Computed values

antipolar orthorhombic (Pbca) ZrO2 with La on 6.25% of the cation sites and Nb on 6.25% of the cation sites, clamped to the polar phase's (001) plane at -2% biaxial strain, in its own lowest orientation, one quasi-random Zr28La2Nb2O64 cell
functional: r2SCAN+rVV10
V/N_cation: 34.22 Å3
mean of the two in-plane normal stresses (positive in tension): 0.2 GPa